Relaxed structures from a DFT study of the aqueous cleavage of the Mo-O bond of MoO2(OH)-OMoO2OH (a cluster model of MoO3) by OH⁻; 6 further explicit waters, hydrolysis

They can include metastable forms and fragments. Learned potentials proposed many of the starting structures.

The reactants' complex (15 H, 2 Mo and 14 O atoms, charge -1, singlet), relaxed in B3LYP-D4 in a continuum of water:
31
pbc="F F F"
O 2.454 0.107 2.686
Mo 1.73 -1.204 1.806
O 2.285 -1.167 0.143
O 2.188 -2.704 2.527
O -0.161 -1.01 1.839
Mo -1.733 -2.04 1.527
O -1.543 -3.638 2.158
O -2.035 -2.128 -0.202
O -3.072 -1.27 2.301
O -0.719 1.743 1.302
O -1.594 1.737 -1.088
O -3.458 -0.049 -1.207
O 0.287 -1.835 -1.766
O 0.265 0.787 -2.518
O 1.894 2.52 1.312
O 2.568 1.265 -1.086
H -0.606 0.803 1.552
H 3.432 1.371 -1.511
H 0.208 2.102 1.3
H -1.245 1.743 -0.111
H -3.726 -0.234 -2.12
H -2.991 -0.866 -0.894
H -2.354 1.055 -1.144
H -0.527 -1.986 -1.239
H 0.994 -1.712 -1.098
H 1.12 1.062 -2.106
H 0.223 -0.188 -2.327
H 2.185 2.218 0.422
H 2.177 1.783 1.896
H 2.577 0.367 -0.671
H -0.821 1.369 -1.685

The products' complex (15 H, 2 Mo and 14 O atoms, charge -1, singlet), relaxed in B3LYP-D4 in a continuum of water:
31
pbc="F F F"
O -2.472 -0.292 1.423
Mo -3.002 -1.232 0.038
O -4.711 -1.473 0.113
O -2.193 -2.917 0.048
O -2.601 -0.364 -1.428
Mo 1.19 0.334 -1.432
O 2.397 1.579 -1.45
O 1.489 -0.802 -2.713
O 1.235 -0.518 0.1
O 0.392 -3.149 0.05
O 2.027 3.246 0.809
O -0.49 1.168 -1.661
O 1.358 0.932 2.368
O 1.039 -3.51 -2.605
O -1.103 1.707 2.192
O -0.671 3.218 0.213
H -1.177 -3.01 0.047
H 0.643 -3.387 -0.876
H 0.717 -2.224 0.147
H 1.937 2.548 1.488
H 2.289 2.746 0.006
H -1.314 0.588 -1.601
H -0.676 2.57 -0.531
H 1.697 0.45 3.138
H 1.401 0.308 1.597
H 1.881 -3.962 -2.766
H 1.238 -2.551 -2.723
H -0.159 1.367 2.369
H -1.657 0.902 1.878
H -0.997 2.356 1.377
H 0.293 3.372 0.383

The products' complex (15 H, 2 Mo and 14 O atoms, charge -1, singlet), relaxed in B3LYP-D4 in a continuum of water:
31
pbc="F F F"
O -2.001 1 1.426
Mo -2.824 -0.472 0.941
O -4.523 -0.291 1.202
O -2.213 -1.908 1.971
O -2.502 -0.771 -0.76
Mo 1.273 -0.654 -1.496
O 2.612 0.319 -2.033
O 1.222 -2.145 -2.382
O 1.44 -1.024 0.207
O -0.139 -3.172 1.017
O 1.333 2.848 0.993
O -0.32 0.316 -1.805
O 0.677 0.699 2.195
O -1.304 -3.279 -1.511
O 3.418 2.378 -0.436
O -0.785 2.668 -0.416
H -1.383 -2.405 1.655
H -0.534 -3.371 0.135
H 0.499 -2.45 0.815
H 0.988 0.026 1.543
H 2.165 2.683 0.415
H -1.169 -0.097 -1.465
H -0.557 1.951 -1.052
H -0.29 0.764 2.021
H 1.16 1.992 1.55
H -0.487 -2.992 -1.964
H -1.781 -2.442 -1.327
H 3.175 1.646 -1.056
H 3.663 3.128 -1.001
H -1.325 2.186 0.254
H 0.51 2.871 0.366

The reactants' complex (15 H, 2 Mo and 14 O atoms, charge -1, singlet), relaxed in B3LYP-D4 in a continuum of water:
31
pbc="F F F"
O 2.483 1.257 1.974
Mo 1.789 -0.247 1.426
O 2.441 -0.66 -0.15
O 2.138 -1.525 2.557
O -0.041 -0.033 1.283
Mo -1.954 -0.136 1.05
O -2.147 -1.742 1.626
O -3.532 0.084 -0.041
O -2.465 0.861 2.336
O 1.877 1.542 -1.854
O -0.646 0.993 -2.606
O -1.316 -1.061 -0.98
O 1.009 3.05 0.383
O 0.126 -3.475 1.824
O 0.702 -2.836 -0.833
O -1.428 1.842 -0.122
H 1.639 2.177 -1.143
H -1.301 1.672 -1.083
H 2.144 0.737 -1.359
H -0.851 1.184 -3.533
H -0.569 -1.72 -0.939
H -3.541 -0.454 -0.849
H -1.07 -0.403 -1.675
H 1.09 4.003 0.534
H 1.577 2.613 1.056
H 0.817 -2.904 2.216
H -0.685 -2.928 1.851
H 0.543 -3.163 0.085
H 1.435 -2.195 -0.73
H -0.585 2.272 0.16
H 0.319 1.196 -2.465
